DFT results

Formula; Space group; Method; Remark; Cell volume per atom [Å^3/atom]
Sn3Ge6Se2S4Te3; Cm; DFT (PBE); -; 25.8
Al3NPSb; Cm; MACE-MPA-0 (machine-learned potential); doubtful: it relaxed to a cell whose proportions differ from the given one's by over 8%; 18.7
Li2Fe2PAs; P4mm; DFT (PBEsol); -; 13.7
Co1 Ge1 Ni1 Si1; Pmm2; r2SCAN meta-GGA; -; 11.9